Calculations on LiCu<sub>2</sub>SbS<sub>4</sub> (No. 121) with Boltzmann equation in r²SCAN yield a max-to-min anisotropy ratio of the phonon thermal conductivity at 300 K from r²SCAN BTE calculations of 1.08, a 300 K lattice thermal conductivity (LTC) in the lowest-κ direction from r2SCAN Boltzmann transport calculations of 4.66 W m⁻¹ K⁻¹, a r2SCAN average phonon linewidth-to-frequency ratio at 300 K of 3.6 % and a BTE-calculated mean phonon thermal conductivity κ<sub>ph</sub> at 300 K using the r²SCAN functional of 4.79 W m⁻¹ K⁻¹.